Simulation summary

Within r2SCAN, interstitial La at the 90° Shockley partial in Si (Fd-3m) (Burgers vector 1/6⟨112⟩, line along ⟨110⟩, glide plane (111), core structure: glide set, with the double-period reconstruction, one defect per 15.4 Å of line) (remark: this method missed its lab check) is found to have a binding energy to the dislocation (positive if they attract, Fermi level 0.07 eV above the valence band) of 2.96 eV and a binding energy to the dislocation (positive if they attract, Fermi level 0.59 eV above the valence band) of 2.65 eV.